Computed values

Ba₂Ta₁₅O₃₂ in R3̄, no. 148, Va_O× center, Wyckoff position 6c at (0, 0, 0.24), O-rich limit
functional: r2SCAN meta-GGA
defect formation enthalpy ΔHf: 6.00 eV